Computed values

According to rev-vdW-DF2//r2SCAN+rVV10, the reaction O-H* + Hf(OiPr)4 → O-Hf(OiPr)3* + iPrOH (Hf(OiPr)4 = tetraisopropoxohafnium) at a full inhibitor layer of aniline (bound by aniline + OH* → C6H6N* + H2O; 4.2 per nm²) on amorphous HfO2 with 6.7 OH per nm² (1.19 nm² cell) (remark: not checked against measurements; a surface atom is drawn up, over an unknown barrier; an unconfirmed saddle; crowded by its periodic images; one patch of a glass that a learned potential made) has an activation barrier (from the adsorbed state) of 1.64 eV. According to r2SCAN+rVV10, the reaction CoCp2 → C10H9Co* + H* (by C-H scission; CoCp2 = bis(cyclopentadienyl)cobalt) on Mo (110), bare (1.12 nm² supercell) (remark: this method missed its lab check on barriers; crowded by its periodic images; the adsorbed molecule has a nearly broken bond) has an activation barrier (from the adsorbed state) of 0.49 eV. According to RPBE//r2SCAN+rVV10, the reaction Ni(dmap)2 → C10H23N2NiO2* + H* (by C-H scission; Ni(dmap)2 = bis(1-dimethylamino-2-propoxo)nickel) on Ru (0001), bare (1.57 nm² supercell) (remark: r2SCAN+rVV10 missed its lab check on barriers; the adsorbed molecule has a nearly broken bond) has an activation barrier (from the adsorbed state) of 0.63 eV. At the optB88-vdW//r2SCAN+rVV10 level, the reaction Si2H6 → SiH3* + SiH3* on bare Ge(100) in the p(2×2) buckled-dimer reconstruction (1.28 nm² supercell) (remark: r2SCAN+rVV10 missed its lab check on barriers; a higher saddle may lie on the way; a lower path may exist; an unconfirmed saddle) shows an activation barrier (from the adsorbed state) of 0.89 eV and a transition-state energy (relative to the separated reactants) of 0.33 eV. According to optB88-vdW//r2SCAN+rVV10, the reaction MoCl5 → MoCl4* + Cl* at a full inhibitor layer of FC6H4NH2 (bound by FC6H4NH2 + OH* → C6H5NF* + H2O; 3.6 per nm²) on OH-terminated amorphous Al2O3 (7.2 OH nm⁻²) (1.11 nm² supercell) (remark: not checked against measurements; an unconfirmed saddle; one patch of a glass that a learned potential made; the adsorbed precursor is ionized, so this holds only at about one per cell; the slab has a lower form) has an activation barrier (from the adsorbed state) of 1.32 eV. At the RPBE//r2SCAN+rVV10 level, the reaction Mn(iPr-amd)2 → Mn(iPr-amd)* + iPr-amd* (Mn(iPr-amd)2 = bis(N,N'-diisopropylacetamidinato)manganese) on bare Cu(111) (1.48 nm² cell) (remark: r2SCAN+rVV10 missed its lab check on barriers; crowded by its periodic images; from a constrained structure, not a true saddle; the adsorbed molecule has a nearly broken bond) shows an activation barrier (from the adsorbed state) of 0.14 eV. According to r2SCAN+rVV10, the reaction O-H* + Cu(hfac)2 → O-Cu(hfac)* + Hhfac (Cu(hfac)2 = bis(hexafluoroacetylacetonato)copper) at a full inhibitor layer of (dimethylamino)trimethylsilane (bound by SiMe3(NMe2) + H* → SiC3H9* + C2H7N; 2.8 per nm²) on OH-terminated amorphous SiO2 (4.1 OH nm⁻²) (1.45 nm² supercell) (remark: not checked against measurements; crowded by its periodic images; one patch of a glass that a learned potential made; the slab has a lower form) has an activation barrier (from the adsorbed state) of 2.17 eV. According to ωB97M-V//r2SCAN+rVV10, the reaction MoO2Cl2 → MoO2Cl* + Cl* on hydroxylated hexagonal La2O3(0001), with 10.0 OH per nm² (1.20 nm² cell) (remark: r2SCAN+rVV10 missed its lab check on barriers; a higher saddle may lie on the way; an unconfirmed saddle; includes a surface proton's move; other bonds change too; the slab has a lower form; the surface has many forms, and lower ones may exist) has an activation barrier (from the adsorbed state) of 0.11 eV. According to optB88-vdW//r2SCAN+rVV10, the reaction C5H4N* + H2O → pyridine + OH* at a full inhibitor layer of pyridine (bound by pyridine → C5H4N* + ½ H2; 4.2 per nm²) on Pt (111), bare (1.67 nm² supercell) (remark: r2SCAN+rVV10 missed its lab check on layers' densities and losses) has an activation barrier (from the adsorbed state) of 1.70 eV, a transition-state energy (relative to the separated reactants) of 1.42 eV, a reaction energy (from the separated reactants to the adsorbed products) of 0.84 eV, a reaction energy (from the separated reactants to the separated products) of 1.45 eV and a desorption energy of the gaseous product of 0.61 eV. At the optB88-vdW//r2SCAN+rVV10 level, the reaction RuCpEt(CO)2 → Ru(C5H5)(CO)2* + Et* (RuCpEt(CO)2 = dicarbonyl(cyclopentadienyl)(ethyl)ruthenium) on model ruthenium native oxide, disordered RuO2 on Ru(0001), OH density 3.8 per nm² (1.57 nm² supercell) (remark: r2SCAN+rVV10 missed its lab check on barriers; its electronic state is in doubt; one patch of a glass that a learned potential made) shows an activation barrier (from the adsorbed state) of 0.88 eV and a transition-state energy (relative to the separated reactants) of -0.21 eV. At the HSE06-D3(BJ)//r2SCAN+rVV10 level, the reaction Ru(C6H6)(chd) → Ru(C6H6)* + chd (Ru(C6H6)(chd) = (benzene)(1,3-cyclohexadiene)ruthenium) on hydroxylated m-ZrO2(-111) with 4.5 bridging OH/nm² (1.33 nm² supercell) (remark: r2SCAN+rVV10 missed its lab check on barriers; a lower path may exist) shows an activation barrier (from the adsorbed state) of 2.07 eV and a transition-state energy (relative to the separated reactants) of 0.87 eV. According to r2SCAN+rVV10, the reaction MoH2(C5H5)* + H2 → MoH3(C5H5)* + H* (with that H on an atom that held the fragment) on amorphous Si3N4 with 4.3 NH2 and 4.3 NH per nm², carrying the product of N-H* + MoCp2H2 → N-MoH2(C5H5)* + CpH (1.16 nm² cell) (remark: not checked against measurements; includes a rearrangement of the surface; its edge-sharing tetrahedra may be unusually reactive; one patch of a glass that a learned potential made; the slab has a lower form) has an activation barrier (from the adsorbed state) of 0.77 eV. According to RPBE//r2SCAN+rVV10, the reaction Ru(EtCp)(dmpd) → Ru(EtCp)* + dmpd* (Ru(EtCp)(dmpd) = (2,4-dimethylpentadienyl)(ethylcyclopentadienyl)ruthenium) on Co (0001), bare (0.84 nm² supercell) (remark: r2SCAN+rVV10 missed its lab check on barriers; a lower, reacted state exists; crowded by its periodic images) has an activation barrier (from the adsorbed state) of 1.28 eV. According to rev-vdW-DF2//r2SCAN+rVV10, the reaction HfCp(NMe2)3 → Hf(C5H5)(NMe2)2* + NMe2* (HfCp(NMe2)3 = (cyclopentadienyl)tris(dimethylamido)hafnium) on clean c-TaN(100), distorted (1.54 nm² supercell) (remark: r2SCAN+rVV10 missed its lab check on barriers; a structure isn't fully relaxed; includes a rearrangement of the surface; its electronic state is in doubt; the ideal slab's distortion is peculiar to this cell) has an activation barrier (from the adsorbed state) of 0.56 eV. At the rev-vdW-DF2//r2SCAN+rVV10 level, the reaction LaCp3 → La(C5H5)2* + C5H5* (LaCp3 = tris(cyclopentadienyl)lanthanum) on pristine TiN(100) (1.16 nm² supercell) (remark: r2SCAN+rVV10 missed its lab check on barriers; crowded by its periodic images; the path was followed in a higher electronic state) shows an activation barrier (from the adsorbed state) of 0.48 eV and a transition-state energy (relative to the separated reactants) of -0.53 eV. According to HSE06-D3(BJ)//r2SCAN+rVV10, the reaction [C5H4N]H* + HfCl4 → [C5H4N]HfCl3* + HCl at a full inhibitor layer of pyridine (bound by pyridine → C5H4N* + H*; 2.0 per nm²) on amorphous MoO3 with 4.1 OH/nm² (model of the native oxide on Mo) (1.46 nm² supercell) (remark: not checked against measurements; from a constrained structure, not a true saddle; its electronic state is in doubt; one patch of a glass that a learned potential made) has an activation barrier (from the adsorbed state) of 2.93 eV. According to optB88-vdW//r2SCAN+rVV10, the reaction MoO2Br* + H2 → MoHO2* + HBr on O-MoO2Br*-bearing amorphous WO3 surface (4.1 OH per nm², representing native WOx) formed by O-H* + MoO2Br2 → O-MoO2Br* + HBr (1.46 nm² supercell) (remark: not checked against measurements; one patch of a glass that a learned potential made) has an activation barrier (from the adsorbed state) of 1.14 eV, a transition-state energy (relative to the separated reactants) of 1.00 eV, a reaction energy (from the separated reactants to the adsorbed products) of 0.90 eV, a reaction energy (from the separated reactants to the separated products) of 1.30 eV and a desorption energy of the gaseous product of 0.40 eV. According to r2SCAN+rVV10, the reaction C8H18O3P* + H2 → OctPO3H2 + H* at a full inhibitor layer of octylphosphonic acid (bound by OctPO3H2 → PC8H18O3* + ½ H2; 5.4 per nm²) on bare W(110) (1.48 nm² cell) (remark: this method missed its lab check on layers' densities and losses) has an activation barrier (from the adsorbed state) of 1.14 eV, a transition-state energy (relative to the separated reactants) of 0.89 eV, a reaction energy (from the separated reactants to the adsorbed products) of 0.87 eV, a reaction energy (from the separated reactants to the separated products) of 2.89 eV and a desorption energy of the gaseous product of 2.02 eV. According to rev-vdW-DF2//r2SCAN+rVV10, the reaction O-H* + HfCl4 → O-HfCl3* + HCl on OH/H-terminated Si0.5Ge0.5(100) (Si-OH and Ge-H on every dimer, alternating from side to side along the row) (1.22 nm² supercell) (remark: r2SCAN+rVV10 missed its lab check on barriers; one random arrangement of the alloy) has an activation barrier (from the adsorbed state) of 0.66 eV and a transition-state energy (relative to the separated reactants) of -0.39 eV. According to rev-vdW-DF2//r2SCAN+rVV10, the reaction Hf(NEtMe)4 → Hf(NEtMe)3* + NEtMe* (Hf(NEtMe)4 = tetrakis(ethylmethylamido)hafnium) on pristine TiC(100) (1.21 nm² supercell) (remark: r2SCAN+rVV10 missed its lab check on barriers; a higher saddle may lie on the way; crowded by its periodic images) has an activation barrier (from the adsorbed state) of 0.92 eV and a transition-state energy (relative to the separated reactants) of -1.19 eV. At the r2SCAN+rVV10 level, the reaction Ru(CO)3(tmm·H)* + H2 → Ru(CO)2(tmm·H)(H2)* + CO on Si(100)-(2×1), with one H on each dimer atom, carrying the product of Si-H* + Ru(tmm)(CO)3 → Si-Ru(CO)3(tmm·H)* (1.18 nm² supercell) (remark: not checked against measurements; from a constrained structure, not a true saddle; the precursor's own reaction is doubtful) shows an activation barrier (from the adsorbed state) of 1.38 eV and a transition-state energy (relative to the separated reactants) of 1.34 eV. At the r2SCAN+rVV10 level, the reaction C3H9OSi* + H2O → C3H10OSi + OH* at a full inhibitor layer of (dimethylamino)trimethylsilane (bound by SiMe3(NMe2) + H* → SiC3H9* + C2H7N; 2.8 per nm²) on wurtzite CoO(0001) with 5.7 bridging OH per nm² (a model of cobalt's native oxide) (1.40 nm² cell) (remark: this method missed its lab check on layers' densities and losses; a higher saddle may lie on the way; includes a rearrangement of the surface; the saddle may be that of another motion; the top comes before the co-reactant splits) shows an activation barrier (from the adsorbed state) of 0.72 eV. At the optB88-vdW//r2SCAN+rVV10 level, the reaction MoH(C5H5)2* + H2 → MoH2(C5H5)2* + H* (with that H on an atom that held the fragment, and then MoC10H12 leaves to the gas) on amorphous TiO2 with 4.1 OH per nm², carrying the product of O-H* + MoCp2H2 → O-MoH(C5H5)2* + H2 (1.46 nm² cell) (remark: not checked against measurements; an approximate top, which may be no true saddle; one patch of a glass that a learned potential made) shows an activation barrier (from the adsorbed state) of 0.66 eV and a transition-state energy (relative to the separated reactants) of 0.54 eV.